Simulation summary

crystal, space group, system, functional, result
MoPt2, Immm, +1.6% biaxial strain in the (100) plane, r2SCAN+SOC, DOS near E_F (about ±0.2 eV) 0.616 states/eV per atom; average band velocity magnitude at E_F 4.982 10⁵ m/s; elastic strain energy 13.22 meV/atom; average of the two in-plane principal stresses (tension taken as positive) 8.589 GPa
cubic MoVW₂, "Fm3̄m, #225", on the lattice of Nb2VMo, DFT-PBEsol, DOS near E_F (about ±0.2 eV) 0.475 states/eV per atom; average band velocity magnitude at E_F 6.620 10⁵ m/s
hexagonal Au₂CaGa₃, "P6/mmm, #191", -, WC, DOS near E_F (about ±0.2 eV) 0.312 states/eV per atom
trigonal AlAsGaN, "P3m1, #156", at 6 GPa, DFT-r2SCAN, "DOS near E_F (about ±0.2 eV) 0.108 states/eV per atom; free-carrier plasma energy averaged over all directions 2.353 eV; intraband plasma energy for polarisation parallel to the basal plane 2.556 eV; bare c-axis plasma frequency ω_p,c 1.881 eV; ρ_0λ averaged over transport directions 49.92 10⁻¹⁶ Ω m²; ρ_0λ within the basal plane 39.81 10⁻¹⁶ Ω m²"
tetragonal Ba₂InSr, "P4mm, #99", -, DFT-r2SCAN, "DOS near E_F (about ±0.2 eV) 1.222 states/eV per atom; average band velocity magnitude at E_F 2.741 10⁵ m/s; free-carrier plasma energy averaged over all directions 2.599 eV; intraband plasma energy for polarisation parallel to the basal plane 2.812 eV; bare c-axis plasma frequency ω_p,c 2.107 eV; ρ_0λ averaged over transport directions 25.54 10⁻¹⁶ Ω m²"
IrRu2, Immm, -, r2SCAN+SOC, DOS near E_F (about ±0.2 eV) 0.913 states/eV per atom; average band velocity magnitude at E_F 5.665 10⁵ m/s
orthorhombic Al₃Cu₂HfNiY₂, "Amm2, #38", -, r2SCAN+rVV10, DOS near E_F (about ±0.2 eV) 0.688 states/eV per atom
cubic OSc₃Sn, "Pm3̄m, #221", -, DFT-HSE06, DOS near E_F (about ±0.2 eV) 0.803 states/eV per atom